First-principles data

Task: estimate the DFT (r2SCAN) result for the (001) face of IrNiScSi3 (space group I4/mmm) (spin-restricted).
Answer: surface energy σ 1.84 J m-2

Task: estimate the phonons at Γ and the response to a field (r2SCAN+rVV10) result for Ga2Cu2Te3S (space group C2).
Answer: ε_s (AMSET input) 12.9 and effective phonon energy for polar optical scattering 28 meV